{"formula": "amorphous InGaZnO4", "case": "O atom (bonded to 1 In and 2 Ga; 3.12 Å from the defect) at an O vacancy holding one H (charge -1; as H on metal; the missing O was bonded to 1 In, 1 Ga and 2 Zn; nearest metals Ga at 2.0 Å, In at 2.1 Å, Zn at 2.3 Å, Zn at 2.4 Å and In at 3.6 Å)", "xc": "r²SCAN", "remark": "such values missed their lab check; a learned potential made the glass; it may ionize in a larger cell; metals trap two of the electrons, and in HSE06 such forms are almost never as stable as charge +1", "¹⁷O quadrupolar coupling constant C_Q [MHz]": 5.40, "quadrupole asymmetry parameter η": 0.29}